{"compound": "RuCp2 adsorbed on bare TiN(100)", "system": "not dissociated, surface concentration 0.86E14 cm-2", "method": "r²SCAN+rVV10", "shortest bond from adsorbate C to surface Ti [Å]": 3.03}